harmonic transition-state theory on RPBE//rev-vdW-DF2 predicts that the reaction Ir(acac)(CO)2* → Ir(acac)(CO)* + CO* on Ir(111) precovered with 1.2 acac per nm² (1.61 nm² cell, acac: acetylacetonate) (remark: may be too fast, as any rise to the separated fragments isn't counted) has a log10 of the forward rate constant in s⁻¹ at 200 °C of 10.0, a log10 of the forward rate constant in s⁻¹ at 300 °C of 10.7, a log10 of the forward rate constant in s⁻¹ at 400 °C of 11.2 and a log10(sr) at 300 °C, with sr the reactive sticking coefficient without blocking by the layer of -5.7.
r²SCAN predicts that interstitial H in a stack of amorphous Al2O3 between TiN(001) electrodes with 5.2 extra O per nm² (d = 2.5 Å from the electrode's outermost plane, interface 1, 8.6×10¹³ cm^-2) (remark: one site in one model; only its sign was checked against measurements) has a Δφbn (positive if EWF rises) of -0.35 eV.
rev-vdW-DF2 gives W_Hf in free-standing monolayer 1T-HfS2 (remark: not checked against measurements) a formation energy when neutral (from bcc W and hcp Hf) of 4.23 eV.
rev-vdW-DF2 gives the formation of SiCl3* and H* from SiHCl3* on the Co/Si-terminated CoSi(100) slab with O preadsorbed at an areal density of 7.7 nm⁻² (cell cross-section 1.17 nm^2) (remark: the layer has a lower arrangement that the search missed; the surface itself rearranges; counts from the reactant's rearranged layer; the barrier may be too low, as DFT didn't follow the whole path) a Si–H distance in the transition state, breaking bond of 2.35 Å, a magnitude of the imaginary vibrational wavenumber at the saddle point, slab kept rigid of 582 cm-1, a Bader charge on the adsorbate in the transition state (net) of -0.40 e and a zero-point energy contribution to the forward activation barrier of -0.08 eV.
r2SCAN+rVV10 predicts that pyrrole adsorbed on amorphous Si3N4 film surface with NH2 and NH site densities of 4.3 and 4.3 nm⁻², respectively (simulation cell cross-section 1.16 nm²) (remark: one patch of a glass that a learned potential made; the slab has a lower form) has a Δμz of the cell on adsorption, with z along the outward normal and positive meaning positive end outward of -0.38 e Å, a ΔZPE for adsorption of 0.04 eV and a harmonic adsorption entropy at 250 °C and 1 bar of -152 J/(mol K).
HSE06 on r2SCAN+rVV10 geometries gives zinc blende ZnO with uncompensated vacancies on 6.25% of the O sites (stress-free, Zn48O45 cell) (remark: this method missed its lab check) a computed bandgap (counting any defect levels) of 2.52 eV.
r2SCAN with HSE06 band edges + a polaron self-interaction correction gives a H atom occupying an O lattice site (H_O) in ferroelectric lithium metaniobate (remark: the host's gap is unsure; this method missed its lab check) a (0/+) level relative to the valence band maximum of 4.19 eV and a (0/+) level's depth below the conduction band minimum of 0.84 eV.
ωB97M(2)//PBE0-D3(BJ) gives the gas-phase reaction PtCp2 → PtCp + Cp (remark: not checked against measurements) a DH_298 (bond dissociation enthalpy) of 369.4 kJ mol⁻¹.
r2SCAN+rVV10 predicts that a surface Co atom (bonded to 7 Si, and to S of the adsorbate; 0.2 Å below the adsorbate-free surface's top heavy atom) beside intact adsorbed SOCl2 on bare CoSi2(111), ending in a Si-Co-Si trilayer (coverage 0.91 per nm²) (remark: at best metastable, as a reacted form is lower) has a smallest bond length d(Co–Si) of 2.30 Å, a max. Co-Si bond distance of 2.65 Å and a d(Co–S_ads) of 2.08 Å.
r2SCAN+rVV10 predicts that thiophene adsorbed on bare θ-TaN(0001), ending in Ta (coverage 1.12 per nm², reacted: split into 2 × C2H2 (on Ta) and S (on Ta), 1 C-C and 2 S-C bonds opened) (remark: this method missed its lab check; the surface is metastable, as it has a lower form; other products may be lower) has a reactive adsorption energy from the gas (negative if exothermic) of -10.90 eV.
r2SCAN+rVV10//rev-vdW-DF2 gives SiFI3 on the Ni/Si-terminated (111) surface of NiSi (remark: the same calculation in rev-vdW-DF2 missed its lab check) a chemisorption or physisorption energy (negative if bound) of -0.77 eV and an E_f (vs. HF(g), SiH4(g), HI(g), H2(g)) of -4.10 eV.
r²SCAN gives the bcc Mo(110) / Y-terminated CrB-type YSi(010) junction (bottom layer named first, 14:6 surface-cell coincidence, residual strain ≤ 1.2%, close-packed rows at 6° to those of the preceding crystal) (remark: an idealized interface) a net charge per unit area of the bottom Mo from Bader analysis of -1.4 e/nm² and a Bader-partitioned net charge per unit area of the upper YSi of 1.4 e/nm².
harmonic transition-state theory on rev-vdW-DF2 predicts that the reaction Ru(dmbd)(CO)3* → Ru(CO)3* + dmbd* on Ru/Si-terminated CsCl-type RuSi(110) (dmbd: 2,3-dimethylbutadiene) (remark: this method missed its lab check on barriers; the path may rise further; only an estimate, as no saddle converged) has a log10 of the forward rate constant in s⁻¹ at 200 °C of 5.1, a log10 of the forward rate constant in s⁻¹ at 300 °C of 6.3, a log10 of the forward rate constant in s⁻¹ at 400 °C of 7.1, a log10 of the reverse rate constant in s⁻¹ at 300 °C, per site at unit coverages of -7.9 and a common logarithm of the reaction probability per molecule striking the surface from the gas at 300 °C of -4.6.
HSE06 on r2SCAN geometries predicts that an O atom (bonded to 2 In, 1 Ga and 1 Zn; 3.30 Å from the defect) at an O vacancy (charge 0; the missing O was bonded to 2 Ga and 1 Zn; nearest metals Zn at 1.5 Å, Ga at 1.6 Å, Ga at 2.3 Å, Ga at 2.5 Å and Ga at 3.4 Å) in amorphous phase of In-Ga-Zn-O with 2:1:1 cation stoichiometry (remark: such values missed their lab check; a learned potential made the glass) has a ¹⁷O quadrupolar coupling constant C_Q of 2.54 MHz.
binary-encounter-Bethe (BEB) theory on Hartree-Fock orbitals with an ωB97M-V threshold predicts that gaseous Sc(SH) (name: (sulfanyl)scandium) (remark: not checked against measurements; Hartree-Fock's electronic state may differ from DFT's; a ground state's spin is unsure; spin-contaminated) has a total electron impact ionisation cross-section at 50 eV of 9.20 Å², a total electron impact ionisation cross-section at 70 eV of 8.96 Å², a total electron impact ionisation cross-section at 100 eV of 8.22 Å², a total electron impact ionisation cross-section at 200 eV of 6.08 Å², a total electron impact ionisation cross-section at 500 eV of 3.42 Å² and a total electron impact ionisation cross-section at 1000 eV of 2.04 Å².
rev-vdW-DF2//r2SCAN+rVV10 gives the reaction O-H* + O-Hf(NEtMe)3* → (O)2Hf(NEtMe)2* + HNEtMe (later ligand exchange; following O-H* + Hf(NEtMe)4 → O-Hf(NEtMe)3* + HNEtMe; the grafted Hf is bonded to two O of the surface) on OH-covered a-InGaZnO4 with 6.9 OH nm⁻² (periodic surface cell, 1.16 nm²) (remark: r2SCAN+rVV10 missed its lab check on barriers; a higher saddle may lie on the way; may be largely strain; one patch of a glass that a learned potential made; other bonds change too) a max(Ej − Ei) over all states i and later states j of the reaction path, including the desorbed state of 2.20 eV.
CCSD(T)//ωB97X-D3(BJ) predicts that the gas-phase ion-pair formation e⁻ + SiH3(Me-amd) → SiH3⁺ + Me-amd⁻ + e⁻ (Me-amd: N,N'-dimethylacetamidinato) (remark: not checked against measurements) has a minimum energy thermochemically required for the reaction at 0 K of 10.28 eV.
ωB97M-V//ωB97X-D3(BJ) gives the gas-phase dissociative ionization e⁻ + GaMeF → GaF⁺ + CH3 + 2 e⁻ (remark: not checked against measurements) a minimum energy thermochemically required for the reaction at 0 K of 11.30 eV.
r2SCAN ΔSCF on r2SCAN+rVV10 geometries predicts that an N atom (bonded to N and O) of intact adsorbed N2O on bare RuAl(110) (coverage 1.00 per nm²) (remark: not checked against measurements; at best metastable, as a reacted form is lower) has a core-level N 1s binding-energy shift (relative to N bonded to N and O in gaseous N2O, after adding the adsorbate-free surface's work function) of -8.65 eV, an initial-state part of the N 1s shift (relative to N bonded to N and O in gaseous N2O, after adding the adsorbate-free surface's work function) of -3.33 eV and a final-state (screening) part of the N 1s shift (relative to N bonded to N and O in gaseous N2O, after adding the adsorbate-free surface's work function) of -5.32 eV.
LAK gives Al2NiSc (Cmcm, orthorhombic) (remark: not checked against measurements) a (ρ₀λ)_a, constant mean free path of 11.7 ×10⁻¹⁶ Ω m², a product of bulk resistivity and electron mean free path for current along b, with constant mean free path of 16.2 ×10⁻¹⁶ Ω m², a resistivity–mean free path product for transport along c, constant-λ approximation of 24.1 ×10⁻¹⁶ Ω m² and a ρλ averaged over directions at constant λ of 15.9 ×10⁻¹⁶ Ω m².
rev-vdW-DF2 gives the elementary step CH2OH* + * → CHOH* + H* on C54-TiSi2(111) with Si termination (remark: this method missed its lab check) a forward barrier Ea,fwd, referenced to the adsorbed reactant of 0.86 eV.
transition-state theory on optB88-vdW//r2SCAN+rVV10 gives tetrakis(dimethylamido)molybdenum adsorbed on methylated a-SiO2 (SiOCH model) with 2.8 Si-CH3 and 1.4 OH per nm² (1.45 nm² surface unit cell, gas-phase pressure of 10 Pa) (remark: not checked against measurements; one patch of a glass that a learned potential made; the slab may have a lower form) a lg θeq for molecular adsorption at 250 °C, with no reactions considered of -4.2.
r2SCAN+rVV10 predicts that Te-alloyed polar Pca2₁ HfO2 with Te on 6.25% of cation sites (zero stress, one Hf30Te2O64 special quasirandom structure (SQS)) has an ECN(Te) of 4.6, an average first-shell bond length of Te of 2.067 Å, an ECN(Hf) of 6.8, an average first-shell bond length of Hf of 2.134 Å, an ECN(O) of 3.4 and an average first-shell bond length of O of 2.130 Å.
TASK gives interstitial C near the interface of SiO2 on 4H-SiC(11-20) (2.2 Å into the amorphous SiO2 from interface 1, bonded to 1 O + 1 Si at charge +2, bonded to 1 O + 2 Si at charge -2) (remark: one site in one model; includes a wider rearrangement of the stack; the defect moves or rebonds away from this site; the same calculation in HSE06 missed its lab check) an effective correlation energy U for defect charge q = +1 of 0.98 eV.